Calculations on Al3NP2 (space group P3m1) with PET-OMat-S+D3(BJ) (machine-learned potential) yield a Hill-averaged shear modulus G_H of 47.04 GPa, an E_Hill of 122.2 GPa, an elastic stiffness constant C11 of 158.7 GPa, an elastic stiffness constant C12 of 59.84 GPa, an elastic stiffness constant C13 of 63.77 GPa and an elastic stiffness constant C33 of 230.6 GPa.
Calculations on Zr5Zn (space group P-62m) with PET-MAD-S 1.6 (machine-learned potential) yield a Hill-averaged shear modulus G_H of 27.03 GPa, an E_Hill of 73.17 GPa, an elastic stiffness constant C11 of 114.8 GPa, an elastic stiffness constant C12 of 71.93 GPa, an elastic stiffness constant C13 of 57.72 GPa and an elastic stiffness constant C33 of 145.5 GPa.
Calculations on ZrTaTi2Si4 (space group Pm) with PET-OMAD-S (machine-learned potential) yield a Hill-averaged shear modulus G_H of 97.37 GPa, an E_Hill of 241.3 GPa, a Poisson's ratio (Voigt–Reuss–Hill average) of 0.239, an isotropic aggregate V_P of 6.611 km/s, a v_t (polycrystal) of 3.871 km/s and an elastic-constant Debye temperature T_D of 514.3 K.
Calculations on ZnTlAsSe (space group R3m) with PET-OMat-S (machine-learned potential) yield a Hill-averaged shear modulus G_H of 20.48 GPa, an E_Hill of 53.19 GPa, an elastic stiffness constant C11 of 76.91 GPa, an elastic stiffness constant C12 of 31.51 GPa, an elastic stiffness constant C13 of 24.24 GPa and an elastic stiffness constant C33 of 82.77 GPa.
Calculations on Sr2LaTaO6 (space group R-3) with SevenNet-0 (machine-learned potential) yield a Hill-averaged shear modulus G_H of 44.50 GPa, an E_Hill of 117.8 GPa, an elastic stiffness constant C11 of 201.2 GPa, an elastic stiffness constant C12 of 98.50 GPa, an elastic stiffness constant C13 of 62.98 GPa and an elastic stiffness constant C33 of 165.1 GPa.
With DFT-PBEsol, we obtain for BaSeO3 (space group P2_1/m) a Hill-averaged shear modulus G_H of 25.68 GPa, an E_Hill of 65.75 GPa, a Poisson's ratio (Voigt–Reuss–Hill average) of 0.280, an isotropic aggregate V_P of 4.038 km/s and a v_t (polycrystal) of 2.232 km/s.
With DFT-PBEsol, we obtain for CsTe (space group Pbam) a Hill-averaged shear modulus G_H of 8.86 GPa, an E_Hill of 21.88 GPa, a Poisson's ratio (Voigt–Reuss–Hill average) of 0.235, an isotropic aggregate V_P of 2.248 km/s and a v_t (polycrystal) of 1.323 km/s.
Calculations on Cd3Zn2Se4Te (space group Imm2) with SevenNet-l3i5 (machine-learned potential) yield a Hill-averaged shear modulus G_H of 16.02 GPa, an E_Hill of 43.03 GPa, a Poisson's ratio (Voigt–Reuss–Hill average) of 0.343, an isotropic aggregate V_P of 3.541 km/s, a v_t (polycrystal) of 1.731 km/s and an elastic-constant Debye temperature T_D of 189.9 K.
With SevenNet-l3i5 (machine-learned potential), we obtain for ZrTi3Si4 (space group Pm) a Hill-averaged shear modulus G_H of 79.77 GPa, an E_Hill of 202.7 GPa, a Poisson's ratio (Voigt–Reuss–Hill average) of 0.270, an isotropic aggregate V_P of 7.439 km/s, a v_t (polycrystal) of 4.174 km/s and an elastic-constant Debye temperature T_D of 551.9 K.
With DFT (LDA), we obtain for LaInTe2 (space group Amm2) a Hill-averaged shear modulus G_H of 33.18 GPa, an E_Hill of 83.61 GPa, a Poisson's ratio (Voigt–Reuss–Hill average) of 0.260, an isotropic aggregate V_P of 3.763 km/s, a v_t (polycrystal) of 2.144 km/s and an elastic-constant Debye temperature T_D of 230.2 K.
With PET-MAD-S 1.6 (machine-learned potential), we obtain for Nb10GaGe (space group C2/m) a Hill-averaged shear modulus G_H of 44.95 GPa, an E_Hill of 122.0 GPa, a Γ-point frequency of the computational cell's topmost phonon branch of 238.4 cm^-1, an enthalpy of mixing ΔH_mix from the Cmmm end members Nb5Ge and Nb5Ga of 1.862 meV atom⁻¹, a Poisson's ratio (Voigt–Reuss–Hill average) of 0.357 and an isotropic aggregate V_P of 4.889 km/s.
With PET-MAD-S 1.6 (machine-learned potential), we obtain for Be3Cd3Se2Te4 (space group P3m1) a Hill-averaged shear modulus G_H of 17.31 GPa, an E_Hill of 46.18 GPa, an elastic stiffness constant C11 of 62.40 GPa, an elastic stiffness constant C12 of 34.22 GPa, an elastic stiffness constant C13 of 30.42 GPa and an elastic stiffness constant C33 of 114.1 GPa.